W3Cr in Pm-3n
functional: DFT (r2SCAN)
bulk modulus K: 309 GPa

Sc5FeSe6 in P-31m
functional: DFT (r2SCAN)
remark: not the ground state
bulk modulus K: 71 GPa

BaAuSnGe2 in I4mm
functional: DFT-PBEsol
bulk modulus K: 66 GPa

ordered Cd0.5Zn0.5Se0.75Te0.25 in R3m
functional: PET-OMAD-S (machine-learned potential)
bulk modulus K: 53 GPa

Cs2CdH4 in I4/mmm
functional: PET-MAD-S 1.6+D3(BJ) (machine-learned potential)
bulk modulus K: 20 GPa

RbNaLiSb in R3m
functional: DFT-PBEsol
bulk modulus K: 14 GPa

ordered In0.75Ga0.25Te0.5S0.5 in Cm
functional: PET-OMat-S+D3(BJ) (machine-learned potential)
bulk modulus K: 25 GPa

In4AlP5 in I-4m2
functional: PET-OMat-S (machine-learned potential)
bulk modulus K: 63 GPa

La3Al2 in Immm
functional: DFT-PBEsol
bulk modulus K: 50 GPa

Cs2Cd2SnTe4 in C2/m
functional: DFT-PBEsol
bulk modulus K: 21 GPa

CaFeRuGe2 in I-4m2
functional: hybrid DFT (HSE06)
bulk modulus K: 107 GPa

Tl2SnPbS3 in Cm
functional: DFT-PBEsol
bulk modulus K: 30 GPa

CaCu2Al3 in P6/mmm
functional: DFT-PBEsol
bulk modulus K: 88 GPa

Cu2HfAs2 in P-3m1
functional: PET-OMat-S (machine-learned potential)
bulk modulus K: 114 GPa

Ag2PbSnS2Se2 in C2
functional: DFT-PBEsol
bulk modulus K: 35 GPa

Cs2Rb2OAt2 in I4/mmm
functional: PBE0
bulk modulus K: 10 GPa

ordered In0.75Al0.25P0.25Sb0.75 in P3m1
functional: PET-MAD-S 1.6 (machine-learned potential)
bulk modulus K: 49 GPa

ZnYGaSe2STe in P1
functional: DFT (r2SCAN)
remark: doubtful: it relaxed to a cell whose proportions differ from the given one's by over 8%
bulk modulus K: 32 GPa

Sc2AlSi2 in Immm
functional: MACE-MPA-0 (machine-learned potential)
bulk modulus K: 99 GPa

LiTl2AlCl6 in Fm-3m
functional: SevenNet-0 (machine-learned potential)
bulk modulus K: 26 GPa

IrTeI in P3m1
functional: rev-vdW-DF2
bulk modulus K: 35 GPa

Sn4S3O3 in Cm
functional: rVV10
bulk modulus K: 30 GPa

ZnCN2 in R-3m
functional: DFT-PBEsol
bulk modulus K: 124 GPa

Ti2Pt in I4/mmm
functional: EAM (force field)
bulk modulus K: 148 GPa